DFT results

formula & symmetry & system & method & remark & conduction band minimum below the vacuum level [eV] \\
\hline
nickel selenite (NiSeO3) & Pnma & (100)-oriented surface, d_slab = 8.8 Å & hybrid DFT (HSE06) & not the ground state & 4.26 \\